formula	space group	case	method	remark	result
β-Si3N4	P63/m	Y on Si's site, charge -1, no free-carrier scattering, 1e20 defects/cm³, averaged over directions	HSE06 (partly with r2SCAN force constants) + T-matrix and Boltzmann transport	the same calculation in r2SCAN missed its lab check on dopants that give free carriers; the defect's scattering is probably a little low; this method makes the pure crystal's conductivity far too high	extra thermal resistivity at T = 300 K 13 m K/kW
Sm-substituted m-phase HfO2 (P21/c) with a Sm cation fraction of 12.5% and a compensating O-vacancy fraction of 3.12%	-	fully relaxed, single Hf28Sm4O62 SQS	r2SCAN	not checked against measurements	shortest pseudocubic lattice parameter 5.175 Å; intermediate pseudocubic lattice constant 5.222 Å; long-axis lattice parameter of the pseudocubic cell 5.335 Å
SiH3(NEt2) adsorbed on Si(100)-(2×1), with one H on each dimer atom	-	coverage 0.85 per nm², intact	r2SCAN+rVV10	-	net Bader charge of the adsorbate -0.01 e; change in vacuum level on adsorption -0.26 eV
an O vacancy near the interface of amorphous HfO2 on amorphous In3GaZn2O8	-	2.0 Å into the amorphous HfO2 from interface 1, at a site bonded to 2 Hf + 1 Zn, Fermi level at the VBM of amorphous In3GaZn2O8, against O2 molecules	HSE06	one site in one model; not converged with the cell's size; not checked against measurements	defect formation energy in charge state 0 4.75 eV
MoSi2	I4/mmm, #139	Ag impurity, chemical potentials bounded by the elemental phases or spontaneous vacancy formation, competing compounds not considered	PBEsol on r2SCAN geometries	not checked against measurements; may not be converged with the cell's size; this route is in doubt	equilibrium activation energy for diffusion by the interstitial mechanism, relative to its most stable site (Mo-rich limit) 7.05 eV; equilibrium activation energy for diffusion by the interstitial mechanism, relative to its most stable site (Si-rich limit) 6.81 eV
InGaZnO4 (amorphous, quench rate = 3 K/ps)	-	Zn atom (neighbours O at 1.93, 1.98, 2.09 and 2.17 Å; nearest metal In at 3.07 Å; 3.97 Å from the defect) at an O vacancy (charge +1; the missing O was bonded to 2 In, 1 Ga and 1 Zn; nearest metals Zn at 1.8 Å, In at 2.0 Å, Ga at 2.1 Å, In at 3.1 Å and Ga at 3.6 Å)	LAK on r2SCAN geometries	not checked against measurements; a learned potential made the glass; it may ionize in a larger cell; the isotropic part lacks core polarization; this form is never the stable one in HSE06	⁶⁷Zn isotropic hf coupling 26.9 MHz; ⁶⁷Zn hyperfine principal value (smallest in magnitude) 26.2 MHz; intermediate-magnitude principal value of the ⁶⁷Zn hyperfine tensor 26.4 MHz; largest-magnitude ⁶⁷Zn A-tensor principal component 28.1 MHz
gaseous Mg(OH)2	-	name: dihydroxomagnesium	ωB97M-V//ωB97X-D3(BJ)	not checked against measurements	vertical IE 10.70 eV; ionization energy (adiabatic) 10.37 eV; AEA 0.20 eV; VDE of the anion 0.73 eV
the aqueous cleavage of the Sc-N bond of Sc(OH)2(H2O)-NHSc(OH)2(H2O) (a cluster model of ScN) by acid hydrolysis with H3O⁺	-	3 further explicit waters, etchant at 1 mol/L, hydrolysis	ωB97M-V/SMD//B3LYP-D4	this method missed its lab check; the change with temperature is unreliable; the metal has fewer neighbors than in many solids, so may react far more easily than its film; the metal may hold too few waters; ωB97M-V's barriers on metals are below measured ones; forms with a further bridge, which can be much lower, were left out	overall free-energy barrier ΔG‡ (80 °C, largest climb from the reactants or any earlier minimum) 61.5 kJ mol⁻¹; lg(k/s⁻¹) per bond from Eyring theory at 80 °C and c(etchant) = 1 mol/L 3.8; overall free-energy barrier ΔG‡ (160 °C, largest climb from the reactants or any earlier minimum) 64.1 kJ mol⁻¹; lg(k/s⁻¹) per bond from Eyring theory at 160 °C and c(etchant) = 1 mol/L 5.2